DFT results

Compound & Symmetry & System & Theory & Computed electronic band gap [eV] & observed \\
\hline
defect chalcopyrite CdAl$_{2}$S$_{4}$ & - & ε$_{biax}$ = +1.2% in the (110) plane & r2SCAN & 3.29 & unstrained CdAl2S4 (tetragonal, I-4): band gap = 4.2 eV (approximate) \\
tetragonal PbTiO$_{3}$ & P4mm & - & GW (G₀W₀@PBE) & 3.48 & - \\
La$_{2}$GeBr$_{2}$ & - & atomically thin sheet, +1.6% equibiaxial in-plane strain & HSE06@PBE & 0.90 & - \\
WMoTe4 & P-6m2 & +1.5% biaxial strain in the (0001) plane & GW (G₀W₀@PBE) & 0.99 & - \\
BaBi2 & P6/mmm & on the lattice of BaSb2 & LDA & 0.00 & - \\
paraelectric LiNbO$_{3}$ & R$\bar{3}$c & - & WC & 2.44 & LiNbO3 (R3c): optical gap = 3.68 eV (direct, stoichiometric composition) \\
rock-salt CsCl & Fm$\bar{3}$m & - & HSE06 & 6.27 & CsCl (CsCl type, Pm-3m): band gap = 8.3 eV (mostly low-temperature values) \\
cubic BaTiO$_{3}$ & - & ε$_{biax}$ = -0.8% in the (001) plane & PBEsol & 1.78 & unstrained BaTiO3 (Pm-3m): band gap = 3.41 eV (thermal gap from high-temperature equilibrium conductivity (above 600 C), conductivity minimum vs PO2) \\